r2SCAN+rVV10 run on BaF2(110) [Fm-3m] on a ScAlN2(110) [Pmc21] [wurtzite (10-10)] substrate finished: work of separation = 1.15 J/m², shortest distance across = 1.80 Å, interface dipole = -1.18 eV